1. Ba3BiSb in P21/c, no. 14: r2SCAN+rVV10 dE_g/dP -34.7 meV/GPa, calculated V(dE_g/dV) 0.70 eV, calculated derivative of the smallest direct gap with respect to ln V -0.14 eV, K 20.1 GPa